Calculated properties

r2SCAN run on Y6NiPt3Ag6 (P-6) finished: calculated band gap = 0.0 eV
vdW-DF-C09 run on orthorhombic MoSiZr (Pnma), (010)-oriented surface, 3.5 Å thin film finished: density of states within about 0.2 eV of the Fermi level = 0.735 states/eV per atom